SrCu2As2 [#139], (001)-oriented surface, top layer a half layer of Sr, then As by DFT-r2SCAN -> outward displacement of the outermost Sr atoms relative to the slab centre -0.50 Å
SrNi2As2 [#139], (101)-oriented surface, top layer As, then Ni by DFT-r2SCAN -> WF 4.4 eV
C12H12HoNaO12 [C2221], (001) surface, ending in 2 H (out of CH2) over O, O, O, C (out of CH2) and H, from the bulk band edges by r2SCAN+rVV10 (remark: 4f levels left out) -> valence band maximum below the vacuum level 6.4 eV
Te2SO7 [#31], H interstitial defect (H_i) by DFT-HSE06 (remark: The perfect crystal gains by a distortion that a defect or a carrier set off in another calculation, so it is probably unstable at 0 K, and these numbers are for the undistorted form) -> (1+/1-) defect level above the top of the valence band 3.06 eV, (1+/1-) defect level below the bottom of the conduction band 1.39 eV
Cd4TeSeS2 [I-42m], (001) surface, ending in half a plane of Cd over TeSe, from the bulk band edges by r2SCAN+rVV10 -> electron affinity χ 4.4 eV
Zn2MoO4(TeO3) [#4], Zn on the Te site (Zn_Te) by r2SCAN with HSE06 band edges -> (3+/2+) defect level above the top of the valence band 0.87 eV, (3+/2+) defect level below the bottom of the conduction band 3.93 eV, (2+/1+) defect level above the top of the valence band 1.31 eV, (2+/1+) defect level below the bottom of the conduction band 3.49 eV, (1-/2-) defect level above the top of the valence band 2.65 eV, (1-/2-) defect level below the bottom of the conduction band 2.15 eV
Sc2IrO6 [#136], (100)-oriented surface, top layer O, then 2 O, from the bulk band edges by DFT-HSE06 -> valence band maximum below the vacuum level 8.2 eV
Mg₂GeO₄ [Imma, no. 74], substitutional Sm on the Mg site, site 4e at 0 0.25 0.64 by r2SCAN with HSE06 band edges -> number of unpaired spins in the +1 charge state (4f electrons not counted) 0.00, number of unpaired spins in the 0 charge state (4f electrons not counted) 1, number of unpaired spins in the -1 charge state (4f electrons not counted) 0.00
Ta9VO25 [#82], small hole polaron by DFT-r2SCAN -> EST 0.59 eV, Et − Ev 1.80 eV, lattice distortion energy 1.21 eV
CsK2Ho(PO4)2 [P-3m1], interstitial H by DFT-HSE06 (remark: 4f levels left out) -> (1+/1-) defect level above the top of the valence band 4.77 eV, (1+/1-) defect level below the bottom of the conduction band 2.03 eV
Mg2(SeO3)F2 [#62], Sc-for-Mg substitution (Sc_Mg) by r2SCAN with HSE06 band edges (remark: further charges may be stable) -> PL FWHM (300 K, hole capture, initial charge -1) 0.72 eV
YZr4N4 [#87], (100)-oriented surface, top layer a half layer of Y, then ZrN by DFT-r2SCAN -> half the trace of the surface stress tensor (tensile positive) 2.7 N/m
HfSiO4 [#141], Hf monovacancy (V_Hf) by r2SCAN with HSE06 band edges -> emission linewidth at room temperature for electron capture by the -3 charge state 0.83 eV
Ba3Si6O9N4 [#143], neutral N monovacancy (V_N), site 3d at 0.43 0.29 0.63, N-rich by DFT-r2SCAN -> formation energy without structural relaxation 6.49 eV, change in total magnetic moment 1 μ_B
SrSeO3 [#14], N-for-O substitution (N_O), site 4e at 0.35 -0.06 0.77 by r2SCAN+rVV10 with HSE06 band edges (remark: further charges may be stable) -> number of unpaired electrons (q = +3) 0.00, number of unpaired electrons (q = +2) 1, number of unpaired electrons (q = 0) 1, number of unpaired electrons (q = -1) 0.00
Sr2BN2F [Pnma], neutral B vacancy, B-rich by DFT-r2SCAN -> formation energy without structural relaxation 7.87 eV, change in total magnetic moment 1 μ_B